Q: What does GFN1-xTB (tight binding) give for tsumoite (BiTe) (+1.6% (0001) biaxial strain)?
A: The energy relative to the unstrained cell is 2.403 meV/atom and the mean in-plane stress, positive in tension is 0.774 GPa.

Q: What does DFT (LDA) give for Mg₃ZnO₄ (space group P4/mmm) (-4.5% strain along the [001] axis, no transverse cell relaxation)?
A: The energy relative to the unstrained cell is 23.02 meV/atom and the uniaxial stress, positive in tension is -19.22 GPa.

Q: What does PBE+D3(BJ) give for Hf₂ZrTiS₈ (space group P2/m) (-2% (001) biaxial strain)?
A: The energy relative to the unstrained cell is 9.544 meV/atom and the mean in-plane stress, positive in tension is -3.663 GPa.

Q: What does DFT (PBE) give for a sheet of CdCl2 (+0.8% biaxial strain in its plane)?
A: The energy relative to the unstrained cell is 0.676 meV/atom and the mean in-plane stress, positive in tension is 0.299 N/m.

Task: estimate the PET-OMAD-S (machine-learned potential) result for Ni2Cu3Al3 (space group C2/m) (+1.5% biaxial strain in the (010) plane).
Answer: energy relative to the unstrained cell 3.437 meV/atom and mean in-plane stress, positive in tension 2.822 GPa

Q: What does PBE+D3(BJ) give for ZrSiTe (space group P4/nmm) (ε_[110] = -3%, uniaxial) (remark: doubtful)?
A: The energy relative to the unstrained cell is 12.68 meV/atom.

Task: estimate the PET-MAD-S 1.6 (machine-learned potential) result for Sr₂TiNbO₆ (space group P4/mmm) (+2.4% strain along the [110] axis, no transverse cell relaxation).
Answer: energy relative to the unstrained cell 6.611 meV/atom and uniaxial stress, positive in tension 6.894 GPa

Q: What does DFT (PBE) give for Hg₅Se₂Te₃ (space group R3m) (+2% (001) biaxial strain)?
A: The energy relative to the unstrained cell is 5.651 meV/atom and the mean in-plane stress, positive in tension is 1.291 GPa.

Q: What does CHGNet 0.3.0 (machine-learned potential) give for YSc2N3 (space group I4/mmm) (-1.5% biaxial strain in the (110) plane)?
A: The energy relative to the unstrained cell is 5.187 meV/atom and the mean in-plane stress, positive in tension is -4.213 GPa.

Q: What does PET-OMAD-S (machine-learned potential) give for CdZnO2 (space group P-4m2) (+1.5% shear strain between [110] and [001])?
A: The energy relative to the unstrained cell is 0.379 meV/atom and the shear stress is 0.584 GPa.

Task: estimate the MEAM (force field) result for MnFe₂Co₂Ni₇ (space group Amm2) (-1.2% (001) biaxial strain).
Answer: energy relative to the unstrained cell 3.504 meV/atom and mean in-plane stress, positive in tension -4.182 GPa

Task: estimate the PET-OMat-S (machine-learned potential) result for VTaO4 (space group Cmmm) (-1.2% uniaxial strain along [001]).
Answer: energy relative to the unstrained cell 1.521 meV/atom and uniaxial stress, positive in tension -3.680 GPa